Task: estimate the DFT (r2SCAN) result for cubic NiBiTe in P213.
Answer: bulk elastic modulus 81 GPa

Q: What does DFT (r2SCAN) give for cubic Co2GeS4 in Fd-3m?
A: The bulk elastic modulus is 100 GPa.

Task: estimate the DFT (r2SCAN) result for monoclinic ErO(OH) (erbium oxyhydroxide) in P21/m.
Answer: bulk elastic modulus 126 GPa

Q: What does DFT (r2SCAN) give for Hf2TiPt4Sb4 in I-42m?
A: The bulk elastic modulus is 129 GPa.

Task: estimate the DFT (r2SCAN) result for trigonal Sn2Nb3HfC2 in P3m1.
Answer: bulk elastic modulus 166 GPa

Q: What does DFT (r2SCAN) give for hexagonal IrBa in P63/mmc?
A: The bulk elastic modulus is 63 GPa.

Task: estimate the DFT (r2SCAN) result for tetragonal InPdTiZr in P4mm.
Answer: bulk elastic modulus 115 GPa

Task: estimate the r2SCAN+U result for monoclinic Ta2CrO5N in P21.
Answer: bulk elastic modulus 227 GPa

Task: estimate the r2SCAN+rVV10 result for CrTa2Te2Se4 in Pc.
Answer: bulk elastic modulus 41 GPa

Task: estimate the DFT (r2SCAN) result for monoclinic Ga4Ni2Y3 in C2/m.
Answer: bulk elastic modulus 88 GPa

Task: estimate the DFT (r2SCAN) result for monoclinic CoFe3B4 in Pm.
Answer: bulk elastic modulus 238 GPa

Task: estimate the DFT (r2SCAN) result for tetragonal Sn2Sc4C in I4/mmm.
Answer: bulk elastic modulus 84 GPa

Q: What does DFT (r2SCAN) give for orthorhombic Al5PtNiLa in Imm2?
A: The bulk elastic modulus is 105 GPa.

Q: What does DFT (r2SCAN) give for monoclinic AuSc4PSe2 in P2/m?
A: The bulk elastic modulus is 88 GPa.

Q: What does DFT (r2SCAN) give for orthorhombic Ru5La2Si4 in Fmmm?
A: The bulk elastic modulus is 157 GPa.

Task: estimate the DFT (r2SCAN) result for orthorhombic Ga2IrY in Cmcm.
Answer: bulk elastic modulus 106 GPa

Task: estimate the DFT (r2SCAN) result for Ba7Ir(BO3)6 in R-3.
Answer: bulk elastic modulus 72 GPa

Q: What does DFT (r2SCAN) give for BaGaSn2 in P21/m?
A: The bulk elastic modulus is 41 GPa.

Q: What does DFT (r2SCAN) give for tetragonal SrSeO4 (strontium selenate) in I41/a?
A: The bulk elastic modulus is 77 GPa.

Task: estimate the r2SCAN+rVV10 result for trigonal In2S (indium(I) sulfide) in P31m.
Answer: bulk elastic modulus 30 GPa

Task: estimate the DFT (r2SCAN) result for orthorhombic WTiB2 in Amm2.
Answer: bulk elastic modulus 294 GPa

Q: What does DFT (r2SCAN) give for tetragonal Fe4VZr3 in P4/mmm?
A: The bulk elastic modulus is 108 GPa.

Q: What does r2SCAN+U give for Ca2TaWO6 in P21/c?
A: The bulk elastic modulus is 177 GPa.

Task: estimate the DFT (r2SCAN) result for monoclinic HfY2CaP4 in P2/m.
Answer: bulk elastic modulus 91 GPa